compound	case	theory	remark	¹⁷O quadrupole coupling constant (C_Q) [MHz]
InGaZnO4 quenched into the amorphous state at 270 K ps⁻¹	O atom (bonded to 1 In, 1 Ga and 1 Zn; 2.64 Å from the defect) at an O vacancy holding one H (charge +1; as H on metal; the missing O was bonded to 2 In, 1 Ga and 1 Zn; nearest metals Ga at 1.8 Å, In at 2.2 Å, In at 2.3 Å, Zn at 2.4 Å and In at 3.6 Å)	HSE06 on r²SCAN geometries	such values missed their lab check; a learned potential made the glass	5.08